First-principles data

dissociation of rearranged RuO2H2⁺ into RuO2H and H⁺ in the gas phase
functional: ωB97M-V//ωB97X-D3(BJ)
remark: not checked against measurements
fragmentation energy at 0 K: 6.22 eV

gas-phase dissociation SnEtCl3⁻ → SnCl3 + C2H5⁻
functional: ωB97M-V//ωB97X-D3(BJ)
remark: not checked against measurements
fragmentation energy at 0 K: 4.76 eV

the gas-phase dissociation ClO2⁺ → ClO⁺ + O
functional: ωB97M-V//ωB97X-D3(BJ)
remark: not checked against measurements
fragmentation energy at 0 K: 2.70 eV

cleavage of free ZnH(SiH3)⁺ into ZnH and SiH3 with the charge remaining on ZnH
functional: ωB97M-V//ωB97X-D3(BJ)
remark: not checked against measurements
fragmentation energy at 0 K: 1.72 eV

formation of the OH⁻ fragment ion from gas-phase Mn(OH)2⁻ by neutral loss of Mn(OH)
functional: ωB97M-V//ωB97X-D3(BJ)
remark: not checked against measurements
fragmentation energy at 0 K: 3.55 eV

fragmentation pathway [NFBr]⁺ → NF + [Br]⁺ (gas phase)
functional: ωB97M-V//ωB97X-D3(BJ)
remark: not checked against measurements
fragmentation energy at 0 K: 2.74 eV

NbCl5 + H2O⁺ product channel in the gas-phase dissociation of NbCl5(OH2)⁺
functional: ωB97M-V//ωB97X-D3(BJ)
remark: not checked against measurements
fragmentation energy at 0 K: 3.39 eV

the gas-phase dissociation Rh(MeCp)(CO)⁻ → Rh(CO) + MeCp⁻
functional: ωB97M-V//ωB97X-D3(BJ)
remark: not checked against measurements
fragmentation energy at 0 K: 2.59 eV

gas-phase dissociation SbH2(NEtMe)⁻ → SbH2 + NEtMe⁻
functional: ωB97M-V//ωB97X-D3(BJ)
remark: not checked against measurements; the ion is at best metastable
fragmentation energy at 0 K: 1.16 eV

gas-phase dissociation Te(SiMe3)F⁺ → TeF + SiMe3⁺
functional: ωB97M-V//ωB97X-D3(BJ)
remark: not checked against measurements
fragmentation energy at 0 K: 0.96 eV

cleavage of free LaCl3(C2H4)⁺ into LaCl3 and C2H4 with the charge remaining on LaCl3
functional: ωB97M-V//ωB97X-D3(BJ)
remark: not checked against measurements
fragmentation energy at 0 K: 1.22 eV

gas-phase dissociation GaMe2(OEt)⁺ → GaMe(OEt) + CH3⁺
functional: ωB97M-V//ωB97X-D3(BJ)
remark: not checked against measurements
fragmentation energy at 0 K: 4.28 eV